Within DFT (r2SCAN), LuCoGaO₄ in Cm, No. 8 (at 6 GPa) is found to have a volume of 11.5 Å³ per atom.
Within PET-OMat-S (machine-learned potential), CaMg3Hf4Co6 in Pm is found to have a volume of 16.8 Å³ per atom.
MgZn₆S₆Se in R3m, No. 160 (-2% biaxial strain in the (0001) plane) was studied in PET-OMat-S+D3(BJ) (machine-learned potential), where its volume equals 19.7 Å³ per atom.
FeCoPd₄Ni₁₀ in C2/m, No. 12 was studied in EAM (force field), where its volume equals 12.3 Å³ per atom.